Simulation summary

Within DFT-r2SCAN, orthorhombic Mn$_{5}$Ge$_{3}$N$_{8}$ (P222$_{1}$) is found to have a V/N of 11.6 Å^3/atom.
Within DFT-r2SCAN, K3Cu3MnF12 (C2/c) is found to have a V/N of 13.6 Å^3/atom.